First-principles data

Cl2SeTl4 (I-42d) | r²SCAN+rVV10 | Cl 3p-band center vs. VBM (occupied states): -3.17 eV
Pb3S2Se (C2/c) | r²SCAN+rVV10 | S 3p-band center vs. VBM (occupied states): -2.72 eV
Rb4PbGe3Br12 (Im-3m) | r²SCAN+rVV10 | Ge 4s-band center vs. VBM (occupied states): -7.50 eV | occupation n_4p per Ge atom: 1.7 | occupation n_4p per Br atom: 5.5 | Br 4p-band center vs. VBM (occupied states): -3.43 eV
Ag2RbTe6Y3 (C2/m) | r²SCAN+rVV10 | Te 5s-band center vs. VBM (occupied states): -10.63 eV | occupation n_5p per Te atom: 4.7 | Te 5p-band center vs. VBM (occupied states): -2.01 eV
Ag4CdS7Si2 (Cc) | DFT-r2SCAN | S 3p-band center vs. VBM (occupied states): -3.24 eV
K2S2TeZr (Cmcm) | r²SCAN+rVV10 | Te 5p-band center vs. VBM (occupied states): -1.27 eV | occupation n_3p per S atom: 4.9 | S 3p-band center vs. VBM (occupied states): -2.60 eV
Ba2CrInTe5 (Cmc2_1) | r²SCAN+rVV10 | Cr 3d-band center vs. VBM (occupied states): -2.20 eV | occupation n_5s per Te atom: 1.8 | Te 5s-band center vs. VBM (occupied states): -10.66 eV | occupation n_5p per Te atom: 4.8 | Te 5p-band center vs. VBM (occupied states): -2.19 eV
Br6MgPbRb2 (P2_1/c) | r²SCAN+rVV10 | Br 4p-band center vs. VBM (occupied states): -1.36 eV
La5C2Cl9 (P-1) | DFT-r2SCAN | Cl 3p-band center vs. VBM (occupied states): -4.46 eV
Cl4I2Rb2Th (I4/mmm) | r²SCAN+rVV10 | I 5p-band center vs. VBM (occupied states): -0.63 eV | occupation n_3p per Cl atom: 5.4 | Cl 3p-band center vs. VBM (occupied states): -1.79 eV
CdCsPuTe3 (Cmcm) | r²SCAN+rVV10 | Pu 5f-band center vs. VBM (occupied states): -0.83 eV | occupation n_5s per Te atom: 1.7 | Te 5s-band center vs. VBM (occupied states): -10.77 eV | occupation n_5p per Te atom: 4.7 | Te 5p-band center vs. VBM (occupied states): -2.12 eV
AsBiSnSr2 (P2_1/m) | r²SCAN+rVV10 | Bi 6p-band center vs. VBM (occupied states): -1.90 eV | occupation n_4s per As atom: 1.7 | As 4s-band center vs. VBM (occupied states): -10.05 eV | occupation n_4p per As atom: 4.6 | As 4p-band center vs. VBM (occupied states): -1.79 eV